Calculated properties

Calculations on Ba2SrZn3F12 (space group R-3m) with r²SCAN yield an electron mass m* in the basal (ab) plane of 0.51 m_0 and an electron effective mass m_e* along the c direction of 0.53 m_0.